First-principles data

crystal & space group & system & functional & remark & Fermi-contact hyperfine coupling a for silicon-29 [MHz] & ²⁹Si dipolar hyperfine coupling T (A∥ = a_iso + 2T) [MHz] \\
\hline
4H-silicon carbide & - & oxygen–magnesium complex (O_i–Mg_Si), 4H polytype, charge -1, spin 1/2, on the quasi-cubic site of Si, about Cs symmetry, nucleus: Si with 1 O at 1.63 Å and 3 C at 1.84 to 1.85 Å, 2.63 Å from the atom with the most spin & DD-PBE0 on HSE06 geometries & the isotropic part lacks core polarization & -58.3 & -4.23 \\
hafnium silicate & No. 141 & nitrogen–aluminum complex (N_O–Al_Si), charge +3, spin 1/2, about C1 symmetry, nucleus: Si with 4 O at 1.62 to 1.64 Å, 3.02 Å from the atom with the most spin & DD-PBE0 on HSE06 geometries & the isotropic part lacks core polarization & 0.00 & -0.48 \\
beta-Si3N4 & P63/m & Ge on Si's site next to Mg on Si's site, charge -1, spin 1/2, about Cs symmetry, nucleus: Si with 4 N at 1.72 to 1.74 Å, 3.41 Å from the atom with the most spin, mean of 2 alike & r2SCAN on HSE06 geometries & the isotropic part lacks core polarization & 4.23 & -0.43 \\
zinc-blende SiGe & No. 216 & vanadium interstitial defect, an ordered alloy, charge +2, spin 3/2, about Td symmetry, nucleus: Si with 4 Ge at 2.40 Å, 6.07 Å from the atom with the most spin, mean of 12 alike & HSE & the isotropic part lacks core polarization & -0.91 & -0.17 \\